With r²SCAN+rVV10, we obtain for the reaction Si-N + NH3 → Si-NH2 + H-N of one molecule with one Si-N bond in silicon-rich hydrogenated amorphous silicon nitride (SiN:H) with 13% H (modelled as Si52N56H16) (at one 1.75 Å bond picked for a low transition state, with the attacked Si bonded to 3 N and 1 Si, and the leaving N to 1 H and 2 Si at angles of 109° and 123° to the bond) (remark: this method missed its lab check on reaction energies; the glass is a bond-switching model; the attacked bond doesn't fully break) a Gibbs free energy of reaction at 25 °C with each gas at 1 bar of 0.13 eV, a Gibbs free energy of reaction at 400 °C with each gas at 1 bar of 0.74 eV and a Gibbs free energy of reaction at 900 °C with each gas at 1 bar of 1.51 eV. With r²SCAN+rVV10, we obtain for the reaction Si-O + H2O → Si-OH + H-O of one molecule with one Si-O bond in SiO2 in the amorphous state (breaking one 1.63 Å bond, chosen for its low saddle-point energy, between an attacked Si with 4 O ligands and a leaving O linking 2 Si at an angle of 117°) (remark: this method missed its lab check on reaction energies; a learned potential made the glass; the attacked bond doesn't fully break) a Gibbs free energy of reaction at 25 °C with each gas at 1 bar of 0.32 eV, a Gibbs free energy of reaction at 400 °C with each gas at 1 bar of 0.92 eV and a Gibbs free energy of reaction at 900 °C with each gas at 1 bar of 1.67 eV. Calculations on the reaction Si-CH3 + H2O → Si-OH + CH4 of one molecule with one Si-CH3 bond in a-SiCN:H (39 at.% H, Si36N22C28H54) (single typical site: bond length 1.87 Å, Si under attack with 2 N and 2 C neighbors, departing C with 3 H and 1 Si neighbors and angles to the bond of 110°, 111° and 113°) with r²SCAN+rVV10 (remark: this method missed its lab check on reaction energies; the glass is a bond-switching model) yield a free energy change of the reaction at 25 °C with the by-product evolved as gas and every gaseous species at 1 bar of -1.13 eV, a free energy change of the reaction at 400 °C with the by-product evolved as gas and every gaseous species at 1 bar of -1.06 eV and a free energy change of the reaction at 900 °C with the by-product evolved as gas and every gaseous species at 1 bar of -0.95 eV. Calculations on the reaction Si-N + NH3 → Si-NH2 + H-N of one molecule with one Si-N bond in Si4O5N2 in the amorphous state (at one 1.84 Å bond picked for a low transition state and for a low product, with the attacked Si bonded to 3 O and 1 N, and the leaving N to 3 Si at angles of 110° and 142° to the bond) with r²SCAN+rVV10 (remark: this method missed its lab check on reaction energies; a learned potential made the glass; the molecule falls apart with no barrier) yield a Gibbs free energy of reaction at 25 °C with each gas at 1 bar of -1.28 eV, a Gibbs free energy of reaction at 400 °C with each gas at 1 bar of -0.63 eV and a Gibbs free energy of reaction at 900 °C with each gas at 1 bar of 0.20 eV. With r²SCAN+rVV10, we obtain for the reaction Si-C + H2O → Si-OH + H-C of one molecule with one Si-C bond in SiBCN glass (H atomic fraction 8%, model stoichiometry Si28B24N54C8H10) (single typical site: bond length 1.81 Å, Si under attack with 2 N and 2 C neighbors, departing C with 2 B and 2 Si neighbors and angles to the bond of 81°, 104° and 132°) (remark: this method missed its lab check on reaction energies; the glass is a bond-switching model; other bonds change too; this glass's gap and easiest reactions may be those of defects; the attacked bond doesn't fully break) a Gibbs free energy of reaction at 25 °C with each gas at 1 bar of 2.73 eV, a Gibbs free energy of reaction at 400 °C with each gas at 1 bar of 3.37 eV and a Gibbs free energy of reaction at 900 °C with each gas at 1 bar of 4.17 eV. Calculations on the reaction Hf-O + H2 → Hf-H + H-O of one molecule with one Hf-O bond in amorphous HfSiO4 (at one 2.07 Å bond picked as typical, with the attacked Hf bonded to 6 O, and the leaving O to 1 Si and 2 Hf at angles of 100° and 141° to the bond) with r²SCAN+rVV10 (remark: this method missed its lab check on reaction energies; a learned potential made the glass; other bonds change too; the search is unsure in glasses with a metal; the attacked bond doesn't fully break) yield a Gibbs free energy of reaction at 25 °C with each gas at 1 bar of 1.96 eV, a Gibbs free energy of reaction at 400 °C with each gas at 1 bar of 2.47 eV and a Gibbs free energy of reaction at 900 °C with each gas at 1 bar of 3.16 eV. With r²SCAN+rVV10, we obtain for the reaction Si-O + H2O → Si-OH + H-O of one molecule with one Si-O bond in BPSG (Si28B6P4O75 model, Si:B:P = 14:3:2) (one site selected for low TS energy, d(Si–O) = 1.66 Å, ∠Si–O–P = 123°, attacked Si with 4 O neighbors, leaving O with 1 P and 1 Si) (remark: this method missed its lab check on reaction energies; the glass is a bond-switching model; other bonds change too; the molecule splits at another bond first) a Gibbs free energy of reaction at 25 °C with each gas at 1 bar of 0.12 eV, a Gibbs free energy of reaction at 400 °C with each gas at 1 bar of 0.76 eV and a Gibbs free energy of reaction at 900 °C with each gas at 1 bar of 1.59 eV. With r²SCAN+rVV10, we obtain for the reaction Si-H + H2 → Si-H + H2 of one molecule with one Si-H bond in a-SiN:H with 20 at.% H (Si44N62H26 model) (one representative 1.47 Å bond, attacked Si coordinated by 1 H and 3 N, leaving H by 1 Si) (remark: this method missed its lab check on reaction energies; the glass is a bond-switching model; an exchange, so it measures only a rearrangement of the glass) a free energy change of the reaction at 25 °C with the by-product evolved as gas and every gaseous species at 1 bar of 0.00 eV, a free energy change of the reaction at 400 °C with the by-product evolved as gas and every gaseous species at 1 bar of 0.00 eV and a free energy change of the reaction at 900 °C with the by-product evolved as gas and every gaseous species at 1 bar of 0.00 eV. With r²SCAN+rVV10, we obtain for the reaction Si-O + H2O → Si-OH + H-O of one molecule with one Si-O bond in PSG with a cation fraction P/(P + Si) of 1/9 (model Si32P4O74) (for one representative 1.6 Å Si–O bond, attacked Si coordinated by 4 O, leaving O by 2 Si, Si–O–Si angle 161°) (remark: this method missed its lab check on reaction energies; the glass is a bond-switching model) a Gibbs free energy of reaction at 25 °C with each gas at 1 bar of 1.05 eV, a Gibbs free energy of reaction at 400 °C with each gas at 1 bar of 1.68 eV and a Gibbs free energy of reaction at 900 °C with each gas at 1 bar of 2.47 eV. Calculations on the reaction Si-O + HF → Si-F + H-O of one molecule with one Si-O bond in amorphous SiOₓ with x = 1.5 (modelled as Si44O66) (at one 1.63 Å bond picked as typical, with the attacked Si bonded to 3 O and 1 Si, and the leaving O to 2 Si at an angle of 137° to the bond) with r²SCAN+rVV10 (remark: this method missed its lab check on reaction energies; the glass is a bond-switching model) yield a Gibbs free energy of reaction at 25 °C with each gas at 1 bar of 0.84 eV, a Gibbs free energy of reaction at 400 °C with each gas at 1 bar of 1.40 eV and a Gibbs free energy of reaction at 900 °C with each gas at 1 bar of 2.13 eV. With r²SCAN+rVV10, we obtain for the reaction Si-C + NH3 → Si-NH2 + H-C of one molecule with one Si-C bond in hydrogenated amorphous silicon carbide (SiC:H) with 42% H (modelled as Si40C44H60) (at one 1.92 Å bond picked for a low transition state, with the attacked Si bonded to 1 H and 3 C, and the leaving C to 4 Si at angles of 82°, 110° and 130° to the bond) (remark: this method missed its lab check on reaction energies; the glass is a bond-switching model; the molecule falls apart with no barrier) a Gibbs free energy of reaction at 25 °C with each gas at 1 bar of 0.06 eV, a Gibbs free energy of reaction at 400 °C with each gas at 1 bar of 0.67 eV and a Gibbs free energy of reaction at 900 °C with each gas at 1 bar of 1.44 eV. With r²SCAN+rVV10, we obtain for the reaction La-O + H2O → La-OH + H-O of one molecule with one La-O bond in amorphous La2Si2O7 (at one 2.64 Å bond picked as typical, with the attacked La bonded to 8 O, and the leaving O to 1 Si and 3 La at angles of 94°, 98° and 113° to the bond) (remark: this method missed its lab check on reaction energies; a learned potential made the glass; other bonds change too; the search is unsure in glasses with a metal; the attacked bond doesn't fully break) a Gibbs free energy of reaction at 25 °C with each gas at 1 bar of 0.22 eV, a Gibbs free energy of reaction at 400 °C with each gas at 1 bar of 0.87 eV and a Gibbs free energy of reaction at 900 °C with each gas at 1 bar of 1.69 eV. With r²SCAN+rVV10, we obtain for the reaction Si-O + HBr → Si-Br + H-O of one molecule with one Si-O bond in organosilicate glass (SiCOH) with two methyl groups to three Si (modelled as Si27C18O45H54) (at one 1.61 Å bond picked as typical, with the attacked Si bonded to 4 O, and the leaving O to 2 Si at an angle of 145° to the bond) (remark: this method missed its lab check on reaction energies; the glass is a bond-switching model) a Gibbs free energy of reaction at 25 °C with each gas at 1 bar of 1.16 eV, a Gibbs free energy of reaction at 400 °C with each gas at 1 bar of 1.72 eV and a Gibbs free energy of reaction at 900 °C with each gas at 1 bar of 2.43 eV. With r²SCAN+rVV10, we obtain for the reaction Ge-S + HF → Ge-F + H-S of one molecule with one Ge-S bond in GeS2 in the amorphous state (breaking one 2.25 Å bond, chosen for its low saddle-point energy, between an attacked Ge with 4 S ligands and a leaving S linking 2 Ge at an angle of 104°) (remark: this method missed its lab check on reaction energies; a learned potential made the glass; other bonds change too; includes a lasting rearrangement of the glass) a Gibbs free energy of reaction at 25 °C with each gas at 1 bar of -0.15 eV, a Gibbs free energy of reaction at 400 °C with each gas at 1 bar of 0.42 eV and a Gibbs free energy of reaction at 900 °C with each gas at 1 bar of 1.15 eV. With r²SCAN+rVV10, we obtain for the reaction Al-O + H2O → Al-OH + H-O of one molecule with one Al-O bond in Al2SiO5 in the amorphous state (one typical bond, r = 1.8 Å, θ(Al–O–Al) = 123°/127° to it, nearest neighbors of attacked Al: 4 O, of leaving O: 3 Al) (remark: this method missed its lab check on reaction energies; a learned potential made the glass; other bonds change too; the search is unsure in glasses with a metal; the attacked bond doesn't fully break) a Gibbs free energy of reaction at 25 °C with each gas at 1 bar of 1.40 eV, a Gibbs free energy of reaction at 400 °C with each gas at 1 bar of 2.07 eV and a Gibbs free energy of reaction at 900 °C with each gas at 1 bar of 2.93 eV. With r²SCAN+rVV10, we obtain for the reaction Si-C + HF → Si-F + H-C of one molecule with one Si-C bond in a-SiCN:H (21 at.% H, Si46N32C26H28) (single typical site: bond length 1.91 Å, Si under attack with 2 N and 2 C neighbors, departing C with 1 H and 3 Si neighbors and angles to the bond of 97°, 112° and 127°) (remark: this method missed its lab check on reaction energies; the glass is a bond-switching model; this glass's gap and easiest reactions may be those of defects) a Gibbs free energy of reaction at 25 °C with each gas at 1 bar of 0.99 eV, a Gibbs free energy of reaction at 400 °C with each gas at 1 bar of 1.60 eV and a Gibbs free energy of reaction at 900 °C with each gas at 1 bar of 2.38 eV.